Calculated properties

| formula | system | theory | remark | isotropic part of the ²⁹Si hyperfine tensor [MHz] | anisotropic part b of the silicon-29 hyperfine interaction (where A∥ = a + 2b) [MHz] |
|---|---|---|---|---|---|
| β-SiC | Si<sub>i</sub> center, 3C polytype, charge +2, spin 1, about C3v symmetry, nucleus: Si with 4 C at 1.83 Å and 6 Si at 2.38 to 2.40 Å, part of the defect and with the most spin | HSE06 | the ground state is unsure; the cell is far too small for this state; the isotropic part lacks core polarization | -2.16 | 1.07 |